At the r²SCAN level, V₇Ir [Im3̄m] shows an isotropic Poisson ratio (VRH) of 0.419, a longitudinal wave velocity of the polycrystalline aggregate of 5.662 km/s, an aggregate shear-wave velocity VS of 2.111 km/s and a Debye temperature from elastic constants of 301.7 K.
According to HSE06, B2 RhAl has a calculated Eg of 0.00 eV.
At the optB88-vdW level, YTaGe [P4/nmm] (remark: doubtful: the average over energy may be far from the value at the Fermi level itself, and can even change the other way) shows a N(E) within ~0.2 eV of EF of 0.986 states/eV per atom.
According to r²SCAN+rVV10, Na₂IrF₆ [P3̄1m] (pressure: 7.5 GPa) has a net spin moment of 0.11 Bohr magnetons per atom.
At the mBEEF level, Ta₃Nb₄Fe [P4/mmm] (magnetic ordering: ferromagnetic) shows a N(E) within ~0.4 eV of EF of 1.064 states/eV per atom, an electron spin polarization in an energy window around EF of 3.24 % and a maximum site-projected spin moment of 1.767 Bohr magnetons.
At the BLYP level, HfRhAgSn [F4̄3m] shows a cell volume per atom of 19.3 Å³ per atom.
At the PBEsol level, YSc₂Au₃ [P4/mmm] shows a N(E) within ~0.2 eV of EF of 0.730 states/eV per atom.
At the GLLB-SC level, CsCu2P [I41/amd] (at 2 GPa) (remark: doubtful) shows a directionally averaged hole effective mass (harmonic mean) of 0.861 m_0.